compound & symmetry & case & method & remark & result \\
\hline
(10-10)-oriented Al$_{4}$CoRh$_{2}$Ir surface & R-3m & 3.6 Å thick & DFT-HSE06 & - & E$_{vac}$ − E$_{F}$ 4.22 eV \\
(110)-oriented ZnScY$_{2}$ surface & P4mm & 9.7 Å thick & r2SCAN+SOC & - & E$_{vac}$ − E$_{F}$ 3.08 eV \\
ordered Si$_{1.5}$Ge$_{0.5}$C & Pmn2$_{1}$ & neutral antisite Si on the Ge sublattice (SiGe), 24-atom supercell & DFT-HSE06 & - & D(E) averaged from about 0.4 eV below to about 0.4 eV above E$_{F}$ 0.088 states/eV per atom \\
RhPdSe$_{3}$ & R-3 & neutral Rh-site vacancy (VRh), 30-atom supercell, elemental reference states & SOGGA11 & doubtful: it includes the strain energy of another functional's geometry & defect formation energy 2.15 eV \\